[rev-vdW-DF2//r2SCAN+rVV10] amorphous HfO2 with 6.7 OH per nm², reaction O-H* + HfCpCl3 → O-Hf(C5H5)Cl2* + HCl (HfCpCl3 = trichloro(cyclopentadienyl)hafnium) at a full inhibitor layer of butanethiol (bound by BuSH + OH* → C4H9S* + H2O; 3.3 per nm²), 1.19 nm² cell (remark: not checked against measurements; from a constrained structure, not a true saddle; one patch of a glass that a learned potential made): transition-state energy (relative to the separated reactants) = -0.17 eV, activation barrier (from the adsorbed state) = 0.97 eV, shift of the transition-state energy by the inhibitor (inhibited less uninhibited surface, each at its best site) = 0.78 eV
[transition-state theory on optB88-vdW//r2SCAN+rVV10] bare C54-TiSi2(001), reaction [C2H5O]* + MoCl5 → Cl* + [C2H5O]MoCl4* at a full inhibitor layer of ethanol (bound by EtOH → C2H5O* + H*; 5.1 per nm²), less one molecule per cell,, 1.57 nm² cell, gas at 10 Pa (remark: not checked against measurements; from a constrained structure, not a true saddle; the slab has a lower form; with estimated vibrations): log10 of the rate constant of the reaction from the adsorbed state in s⁻¹ (400 °C) = 4.1